| compound | symmetry | method | volume per atom [Å³/atom] |
|---|---|---|---|
| Hf2BiKO6 | Fm-3m | MACE-MPA-0 (machine-learned potential) | 14 |
| Mo2NiCo | P3m1 | PBEsol | 13 |